Calculated properties

A neutral Te-on-Se antisite in PtSeTe (space group P-3m1) (24-atom cell) was studied in r2SCAN+D3(BJ), where its avg. 1NN radial relaxation around the defect (+ outward, − inward) equals 0.044 angstrom and its maximum displacement of a host atom from its unrelaxed position equals 0.131 angstrom.
The (112̄0) surface of hexagonal LiO (space group P6̄m2) (slab thickness = 7.8 Å) was studied in PET-MAD-S 1.6 (machine-learned potential), where its surface energy σ equals 1.07 J/m².
The (100) surface of tetragonal AuKTe₂ (space group P4/mbm) (slab thickness = 4.0 Å) was studied in HSE06, where its electron affinity χ equals 3.79 eV.
A neutral Zr antisite on the Pd site in cubic AlIrPdZr (space group F4̄3m) (supercell of 32 atoms) was studied in r2SCAN, where its avg. 1NN radial relaxation around the defect (+ outward, − inward) equals 0.065 angstrom and its maximum displacement of a host atom from its unrelaxed position equals 0.077 angstrom.